Calculated properties

We ran HSE06 on the vacancy–B complex (V_{Ga}–B_{Ga}) in wurtzite gallium(III) nitride (charge -2, spin 1/2, about C1 symmetry, nucleus: Ga with 4 N at 1.92 to 2.00 Å, 3.26 Å from the atom with the most spin) and found that its CQ(⁶⁹Ga) is -7.41 MHz, its EFG asymmetry parameter η is 0.85, its atomic spin population (Voronoi partitioning) is -0.002 electrons and its integrated p spin density inside the atomic PAW sphere is -0.001 electrons.